Task: estimate the DFT-r2SCAN result for La4IrPtAu2 (space group P2/m).
Answer: distance between the nearest lanthanum and iridium atoms 2.90 Å, distance between the nearest lanthanum and platinum atoms 2.97 Å and distance between the nearest lanthanum and gold atoms 3.13 Å

Q: What does DFT-r2SCAN give for RhNiCr₂ (space group P4/mmm, No. 123)?
A: The bulk modulus B is 170 GPa.